First-principles data

When BaCu₂SnSe₄ (space group Ama2, orthorhombic) is calculated with HSE06 + spin-orbit coupling, the intrinsic carrier concentration n_i at T = 900 K is 8.2e+15 per cm³. When BaSn2S3 (space group P21/m) is calculated with HSE06 + spin-orbit coupling, the intrinsic carrier concentration n_i at T = 900 K is 1.1e+15 per cm³. When Ag₂BiScSe₄ (space group P2/m, monoclinic) is calculated with HSE06 + spin-orbit coupling, the intrinsic carrier concentration n_i at T = 600 K is 1.7e+16 per cm³ and the intrinsic carrier concentration n_i at T = 900 K is 4.9e+17 per cm³. When rock-salt CaTe (space group Fm-3m) is calculated with HSE06 + spin-orbit coupling, the intrinsic carrier concentration n_i at T = 900 K is 2.8e+14 per cm³. When MgAl2Si2 (space group P-3m1) is calculated with r2SCAN + spin-orbit coupling (remark: The undoped crystal's own electrons and holes change the coefficient by 10 μV/K or more up to 10²¹ per cm³ at 300 K, up to 10²¹ at 600 K and up to 10²¹ at 900 K, and the second set's often at heavier doping and lower temperature too. Those values, of which some even have their sign reversed, hang on the overlap, and on giving electrons and holes the same relaxation time. r2SCAN can close a real gap. HSE06 gives these bands no gap), the intrinsic carrier concentration n_i at T = 300 K is 4.2e+20 per cm³, the intrinsic carrier concentration n_i at T = 600 K is 4.6e+20 per cm³ and the intrinsic carrier concentration n_i at T = 900 K is 5.2e+20 per cm³. When Hg₂SnSe₄ (space group I4̄, tetragonal) is calculated with HSE06 + spin-orbit coupling, the intrinsic carrier concentration n_i at T = 600 K is 1.5e+15 per cm³ and the intrinsic carrier concentration n_i at T = 900 K is 6.7e+16 per cm³. When Ag2ZnSnTe4 (space group I-4) is calculated with HSE06 + spin-orbit coupling, the intrinsic carrier concentration n_i at T = 600 K is 1.4e+16 per cm³ and the intrinsic carrier concentration n_i at T = 900 K is 3.7e+17 per cm³. We ran HSE06 + spin-orbit coupling on CdZn4Te5 (space group P3m1) and found that its intrinsic carrier concentration n_i at T = 900 K is 6.9e+14 per cm³.